First-principles data

RhAlCu2 in Pmm2, orthorhombic, (001) in-plane biaxial strain of -3%, no out-of-plane cell relaxation | SevenNet-0 (machine-learned potential) | E_strained − E_unstrained 22.82 meV per atom | mean biaxial stress (tension positive) -9.869 GPa
PtPd2Ni6 in C2/m, monoclinic | DFT-PBEsol | D_calc 11.73 g cm⁻³ | mean nearest-neighbour (NN) spacing 2.524 Å | unit cell dimension a 8.132 Å | b 3.627 Å | c lattice constant 7.711 Å | angle between the a and c axes of the conventional cell 108.8 deg
C8H12S4 in P-1, triclinic, at 1.5 gigapascals | HSE06+D3 | longest S–neighbour distance in the first coordination sphere 1.608 Å | volume strain εV -11.47 %
ordered SbInSe1.5Te1.5 in R3m, rhombohedral | MACE-MPA-0+D3(BJ) (machine-learned potential) | bulk modulus B 31 GPa
Sc4Sb3Se in Cmmm, orthorhombic, +0.5% biaxial strain parallel to (001) | DFT-r2SCAN | longest Se–neighbour distance in the first coordination sphere 2.870 Å | (001) out-of-plane strain -0.339 %
Ti6Ge2Ta in P-62m, hexagonal | DFT-r2SCAN | bulk modulus B 126 GPa
MnFeCo2Ni in Fmm2, orthorhombic, -1.2% biaxial strain parallel to (001) | vdW-DF2 | N(E) within ~0.2 eV of EF 1.532 states/eV per atom | spin polarization P close to the Fermi level -20.41 % | highest spin moment of any atom 2.048 μ_B
Nb6FeBi2 in P-62m, hexagonal, (11-20) in-plane biaxial strain of -4.5%, no out-of-plane cell relaxation | DFT-HSE06 | calculated VBM–CBM gap 0.00 eV